First-principles data

With r2SCAN, we obtain for NiCu2In4 [R-3m] (+3% biaxial strain in the (0001) plane, other dimensions held) an avg. NN distance rNN of 2.593 angstrom, a shortest Cu–neighbor distance in the first coordination shell of 2.420 angstrom and a maximum distance from Cu to its first-shell neighbors of 2.868 angstrom.

Calculations on Ca2BiSb2 [Immm] with BEEF-vdW yield a frequency of the lowest Γ-point optical mode (negative values denote imaginary frequencies) of 45.38 cm^-1.